First-principles data

crystal & symmetry & system & functional & QTAIM atomic charge of Al in the ground state [e] & Bader charge difference Δq of Al (defective minus pristine crystal) [e] \\
\hline
α-aluminium oxide & #167 & hydrogen-carbon pair (H$_\text{i}$–C$_\text{O}$), charge +1, atom: Al with 5 O at 1.83 to 2.01 Å, 1 H at 1.89 Å and 1 C at 2.10 Å, 1.9 Å from the defect & r2SCAN & 2.48 & -0.03 \\